Simulation summary

- amorphous HfO2 with 6.7 F per nm², Si atom (bonded to H and 3 C) of intact adsorbed SiHMe3, coverage 0.84 per nm²: PBEsol ΔSCF on r2SCAN+rVV10 geometries (remark: not checked against measurements; one small patch, and a learned potential made the glass; the surface is metastable, as it has a lower form) core-level Si 2p3/2 binding-energy shift (relative to Si bonded to H and 3 C in gaseous SiHMe3) 0.30 eV
- α-cristobalite SiO2(101) with 2.4 OSiMe3 and 2.4 OH per nm², Si atom (bonded to 2 H, and to O of the surface) of intact adsorbed SiH2, coverage 0.61 per nm²: HSE06 ΔSCF on r2SCAN+rVV10 geometries (remark: not checked against measurements; one of several forms of this termination; at best metastable, as a reacted form is lower) core-level Si 2p3/2 binding-energy shift (relative to Si bonded to 2 H in gaseous SiH2) -3.19 eV